Calculated properties

Formula	Symmetry	Method	Result	expt.
ZrSBr	Pmmn	PBE	mass per unit volume 3.99 g/cm³; energy relative to competing phases -5 meV per atom; cohesive energy (E_coh) 5.11 eV/atom; DOS(E_F) 0.39 per eV per atom	-
AuZrN₂	P6₃/mmc	r²SCAN	mass per unit volume 8.87 g/cm³; energy relative to competing phases 491 meV per atom; cohesive energy (E_coh) 5.24 eV/atom; DOS(E_F) 0.92 per eV per atom	-
CaPbO2	C2/c	r²SCAN	mass per unit volume 7.21 g/cm³; energy relative to competing phases 119 meV per atom; cohesive energy (E_coh) 4.76 eV/atom	-
Zr2CSe MAX phase	P63/mmc	PBEsol	mass per unit volume 7.10 g/cm³; DOS(E_F) 0.15 per eV per atom	-
SrCd₂Ge₂	I4/mmm	r²SCAN	mass per unit volume 6.35 g/cm³; energy relative to competing phases 16 meV per atom; cohesive energy (E_coh) 2.70 eV/atom; DOS(E_F) 0.40 per eV per atom	density = 6.28 g/cm³ (ThCr2Si2 type, X-ray density, X-ray diffraction)
tin(II) tetraborate	Pmn2₁	r²SCAN+rVV10	mass per unit volume 4.48 g/cm³; energy relative to competing phases -21 meV per atom; cohesive energy (E_coh) 6.48 eV/atom	density = 4.44 g/cm³ (β, calculated from X-ray cell)
vanadium tetraphosphide	C2/c	r²SCAN	mass per unit volume 3.51 g/cm³; cohesive energy (E_coh) 4.09 eV/atom	-
Tl₆UO₁₂	R-3	r²SCAN	mass per unit volume 10.18 g/cm³; energy relative to competing phases 4 meV per atom; cohesive energy (E_coh) 4.03 eV/atom	-